With r²SCAN, we obtain for cubic RbCaF3 an EST (hole) of 1.91 eV, a depth of the in-gap state of the self-trapped hole of 4.93 eV and an activation energy for hole hopping of 0.22 eV.
With r²SCAN, we obtain for tetragonal AlGeSbO6 in P4_2nm an EST (hole) of 0.13 eV and a depth of the in-gap state of the self-trapped hole of 1.10 eV.
With r²SCAN, we obtain for Th2Pa2O9 in P-3m1 an EST (hole) of 0.57 eV and a depth of the in-gap state of the self-trapped hole of 1.45 eV.
Calculations on trigonal Dy2O2S in P-3m1 with r²SCAN (remark: no self-trapped carrier was found) yield an EST (hole) of 0.00 eV.
Calculations on triclinic La4V3O12(PO4) in P1 with r²SCAN yield an EST (hole) of 0.83 eV and a depth of the in-gap state of the self-trapped hole of 2.10 eV.
With r2SCAN+rVV10, we obtain for Na2SbOF5 in Pmn21 an EST (hole) of 1.52 eV and a depth of the in-gap state of the self-trapped hole of 3.06 eV.
With r2SCAN+rVV10, we obtain for KSbF5 in P1 an EST (hole) of 1.34 eV and a depth of the in-gap state of the self-trapped hole of 2.86 eV.
Calculations on La2Si2O7 in C2/m with r²SCAN yield an EST (hole) of 0.87 eV, a depth of the in-gap state of the self-trapped hole of 2.26 eV and a depth of the self-trapped hole level on O of 2.26 eV.
With r²SCAN, we obtain for Rb8Na3InAl4F24 in Pm-3m an EST (hole) of 1.63 eV and a depth of the in-gap state of the self-trapped hole of 3.26 eV.
Calculations on monoclinic Na2(NO2)(NO3) in C2 with r²SCAN yield an EST (hole) of 1.70 eV and a depth of the in-gap state of the self-trapped hole of 3.30 eV.
Calculations on monoclinic Tl2Se2O7 in C2/c with r2SCAN+rVV10 yield an EST (hole) of 0.61 eV and a depth of the in-gap state of the self-trapped hole of 1.64 eV.
With r²SCAN, we obtain for rock-salt MgS in Fm-3m (remark: no self-trapped carrier was found) an EST (hole) of 0.00 eV.
With r²SCAN, we obtain for ilmenite-type MgGeO3 an EST (hole) of 0.81 eV and a depth of the in-gap state of the self-trapped hole of 2.14 eV.
With r²SCAN, we obtain for LiSr2SiB3O9 in P63/m an EST (hole) of 0.68 eV and a depth of the in-gap state of the self-trapped hole of 2.10 eV.
Calculations on monoclinic LuHf2O5I in P2_1/c with r2SCAN+rVV10 yield an EST (hole) of 0.34 eV and a depth of the in-gap state of the self-trapped hole of 1.03 eV.
Calculations on monoclinic NaCu3Hf2O6 in C2/m with r²SCAN (remark: no self-trapped carrier was found) yield an EST (hole) of 0.00 eV.
With r2SCAN+rVV10, we obtain for monoclinic Na3HI2 in C2/c an EST (hole) of 1.07 eV and a depth of the in-gap state of the self-trapped hole of 4.18 eV.
With r²SCAN, we obtain for CaPb3W4O16 in P-4 an EST (hole) of 0.40 eV and a depth of the in-gap state of the self-trapped hole of 1.06 eV.
With r2SCAN+rVV10, we obtain for orthorhombic GeAsSe in Pnna (remark: no self-trapped carrier was found) an EST (hole) of 0.00 eV.
Calculations on cubic HfOS in P2_13 with r²SCAN (remark: no self-trapped carrier was found) yield an EST (hole) of 0.00 eV.
Calculations on weberite Ca2Sb2O7 with r²SCAN yield an EST (hole) of 0.66 eV and a depth of the in-gap state of the self-trapped hole of 1.93 eV.
With r2SCAN+rVV10, we obtain for rhombohedral RbLiIn2F6 in R3m an EST (hole) of 1.42 eV and a depth of the in-gap state of the self-trapped hole of 3.05 eV.
Calculations on tetragonal Ca3O(CO4) in I4/mcm with r²SCAN yield an EST (hole) of 0.59 eV and a depth of the in-gap state of the self-trapped hole of 2.17 eV.
Calculations on triclinic AlVSi7O18 in P1 with r2SCAN+rVV10 yield an EST (hole) of 0.71 eV and a depth of the in-gap state of the self-trapped hole of 1.96 eV.